According to AM05, BaTa2As2O11 in R-3m has a computed E_g (direct) of 2.760 eV.

According to DFT-PBEsol, ordered Ba0.25Ca0.75Se in P4/mmm, #123 (P = 2 GPa) has a computed E_g (direct) of 1.663 eV.

According to GLLB-SC, In2AlGaB2N6 in P1, #1 has a computed E_g (direct) of 3.235 eV.

According to GW (G0W0@r²SCAN), AgP2 in P21/c, #14 has a computed E_g (direct) of 1.154 eV.